Sc₄SnBiTe₂ (P2/m, monoclinic) was studied in DFT (r2SCAN), where its mean distance from the Bi site to its 6 nearest neighbours equals 2.954 Å.

Within r2SCAN+D3(BJ), Bi₂Te₃ (C2/m, monoclinic) is found to have a mean distance from the Bi site to its 6 nearest neighbours of 3.154 Å.

Within DFT (PBEsol), Ni₄Sn₃Bi (Cm, monoclinic) is found to have a mean distance from the Bi site to its 6 nearest neighbours of 2.644 Å.